Calculated properties

| Compound | Case | Method | Remark | ¹¹⁵In NQCC (C_Q) [MHz] | EFG tensor asymmetry |
|---|---|---|---|---|---|
| non-crystalline In-Zn oxide of metal composition In:Zn = 5:1 | In atom (with a share of the trapped electrons; neighbours O at 2.06, 2.13, 2.16 and 2.21 Å; nearest metal In at 3.02 Å; 2.19 Å from the defect) at an O vacancy (charge 0; the missing O was bonded to 3 In; nearest metals In at 1.8 Å, In at 1.9 Å, In at 2.2 Å, Zn at 3.4 Å and Zn at 3.5 Å) | r²SCAN | such values missed their lab check, which had only other elements; a learned potential made the glass; it may ionize in a larger cell; includes a lasting rearrangement of the glass | 324 | 0.46 |